* hexagonal BN [P-6m2], isolated sheet, 3L: HSE06 ionization energy 6.60 eV
* trigonal Ga3As2Sb [P3m1], (11-20)-oriented surface, 4.1 Å thick film: RPBE ionization energy 4.91 eV
* tetragonal PtK2H4 [I4/mmm], (100)-oriented surface, 8.5 Å thick film: PBE0@PBE ionization energy 6.38 eV
* trigonal Ga2SeS [P3m1], isolated sheet, 2L: PBE+D3(BJ) (remark: doubtful) ionization energy 5.95 eV
* monoclinic SnHfS4 [C2/m], isolated sheet, 3L: PBE+D3(BJ) ionization energy 6.51 eV
* monoclinic ZrHf2S6 [C2/m], isolated sheet, 1-layer: PBE ionization energy 6.63 eV
* Sn2PbSeTe2 [P3m1], (11-20) surface, 4.4 Å film: PBEsol ionization energy 4.64 eV
* diamond cubic Si [Fd-3m], (001)-oriented surface, 16.3 Å slab, dangling bonds saturated with H: PBEsol ionization energy 4.84 eV